Calculated properties

Mg7S2Se2Te3 (R3m) / DFT (r2SCAN) / cell volume per atom 28 Å^3/atom